Calculated properties

Crystal	Symmetry	Case	Theory	Remark	Shortest C–O separation, defect charge +6 [Å]	Displacement of C from the lattice site in charge state +6 [Å]	Shortest C–O separation, defect charge +4 [Å]	Displacement of C from the lattice site in charge state +4 [Å]	Shortest C–O separation, defect charge +3 [Å]	Displacement of C from the lattice site in charge state +3 [Å]
HfZrO4	P21	C on O's site, an ordered alloy, on the 2a site with 2 Zr + 2 Hf + 4 O neighbours at a mean 2.38 Å	DD-RSH-CAM	this charge state isn't settled	1.35	1.90	1.40	1.44	1.38	1.56